Calculated properties

monoclinic MgIn10Se10S6 (C2/m) was studied in r2SCAN+rVV10, where its net spin moment equals 0.00 Bohr magnetons per atom.
Within DFT-r2SCAN, PbBi6O8(SO4)3 (P-1) is found to have a net spin moment of 0.00 Bohr magnetons per atom.
Within DFT-HSE06, rhombohedral CsTiO(OH)3 (R-3m) is found to have a net spin moment of 0.00 Bohr magnetons per atom.
monoclinic Al9O14 (C2/m) was studied in DFT-r2SCAN (remark: the magnetic order is undecided), where its net spin moment equals 0.04 Bohr magnetons per atom.
Within DFT-r2SCAN, orthorhombic SmBS3 (Pna2_1) (remark: 4f moments left out) is found to have a net spin moment of 0.00 Bohr magnetons per atom.
Within DFT-HSE06, Ca2PbO4 (Pbam) is found to have a net spin moment of 0.00 Bohr magnetons per atom.
Within DFT-r2SCAN, tetragonal AlCr4Te4 (I4/m) is found to have a net spin moment of 0.00 Bohr magnetons per atom.
Within r2SCAN+rVV10, tetragonal Mg4Rh2AgAuSb4 (I-4) is found to have a net spin moment of 0.00 Bohr magnetons per atom.
Within DFT-r2SCAN, monoclinic lanthanum disilicate (C2/m) is found to have a net spin moment of 0.00 Bohr magnetons per atom.
ScRh3Ge2 (P6mm) was studied in DFT-r2SCAN, where its net spin moment equals 0.00 Bohr magnetons per atom.
Within DFT-r2SCAN, trigonal CsTh2TeSe2 (P-3m1) is found to have a net spin moment of 0.00 Bohr magnetons per atom.
monoclinic Mg32V7MoO40 (P2/m) was studied in r2SCAN+U, where its net spin moment equals 0.31 Bohr magnetons per atom.
Within DFT-r2SCAN, spinel LiTi2O4 (remark: the magnetic order is undecided) is found to have a net spin moment of 0.08 Bohr magnetons per atom.
hexagonal magnesium hafnate (P6_3/mmc) was studied in DFT-r2SCAN, where its net spin moment equals 0.00 Bohr magnetons per atom.
Tc6CoIr3 (P21/m) was studied in DFT-r2SCAN, where its net spin moment equals 0.00 Bohr magnetons per atom.
Within DFT-r2SCAN, Zr14O3N13 (Pm) is found to have a net spin moment of 0.00 Bohr magnetons per atom.